Formula & Case & Theory & Remark & ΔG° at 25 °C [kJ mol⁻¹] \\
\hline
the aqueous conversion of [Zn(CN)(H2O)5]⁺ (octahedral, singlet, ligand bound by 1 C) to [Zn(CN)(H2O)4]⁺ (trigonal bipyramidal, singlet, ligand bound by 1 C) & balanced by liquid water; ligand, in any protonation state: cyanide & r2SCAN-D4/SMD//B3LYP-D4 with no outer waters & not checked against measurements & -1.5 \\